When AgAt (F-43m) is calculated with r2SCAN+rVV10, the bulk modulus is 30 GPa.

When vanadium molybdenum nitride (VMoN2) (P63/mmc) is calculated with DFT-r2SCAN, the bulk modulus is 297 GPa.

We ran r2SCAN+U on MgMn2GaO6 (P1) and found that its bulk modulus is 198 GPa.

When TiGeSi (Cmcm) is calculated with DFT-r2SCAN, the bulk modulus is 125 GPa.

When Eu3Ga5 intermetallic (Cmcm) is calculated with DFT-r2SCAN, the bulk modulus is 51 GPa.

We ran DFT-r2SCAN on magnesium palladium oxide (Mg2PdO4) (Cmmm) and found that its bulk modulus is 123 GPa.

When palladium gold phosphide (Pd5AuP) (P4/mmm) is calculated with DFT-r2SCAN, the bulk modulus is 176 GPa.

When Li6OsN4 (P42/nmc) is calculated with DFT-r2SCAN, the bulk modulus is 88 GPa.

We ran DFT-r2SCAN on YSc2PtAu2In3 (Amm2) and found that its bulk modulus is 105 GPa.

When GeH3Cl (Cmc21) is calculated with r2SCAN+rVV10, the bulk modulus is 9 GPa.

When TiNiSi-type LaPtSn (Pnma) is calculated with DFT-r2SCAN, the bulk modulus is 99 GPa.

We ran r2SCAN+rVV10 on silver indium tin selenide (AgInSnSe4) (Imma) and found that its bulk modulus is 62 GPa.

We ran DFT-r2SCAN on YPt5 intermetallic (P6/mmm) and found that its bulk modulus is 207 GPa.

We ran DFT-r2SCAN on Ti3Fe8In intermetallic (R3m) and found that its bulk modulus is 139 GPa.

We ran DFT-r2SCAN on Sm2Te4O11 (C2/c) and found that its bulk modulus is 58 GPa.

When magnesium iron oxide (Mg10FeO11) (P-1) is calculated with r2SCAN+U, the bulk modulus is 168 GPa.

We ran DFT-r2SCAN on MgAu4 intermetallic (I4/m) and found that its bulk modulus is 132 GPa.

When barium rhodium silicide (BaRh12Si6) (R-3m) is calculated with DFT-r2SCAN, the bulk modulus is 164 GPa.

When La3Rh2(CN)2N (I4/mmm) is calculated with DFT-r2SCAN, the bulk modulus is 168 GPa.

When Ti3NiIr2GaAl2 (Amm2) is calculated with DFT-r2SCAN, the bulk modulus is 186 GPa.

When Sc6SbAs3P2 (C2/m) is calculated with DFT-r2SCAN, the bulk modulus is 90 GPa.

We ran DFT-r2SCAN on CaRhAsO6 (P-31c) and found that its bulk modulus is 122 GPa.

We ran DFT-r2SCAN on ordered Sr0.25Ca0.75Al2 (R3m) and found that its bulk modulus is 58 GPa.

When VOCl (Pmmn) is calculated with r2SCAN+U+rVV10, the bulk modulus is 44 GPa.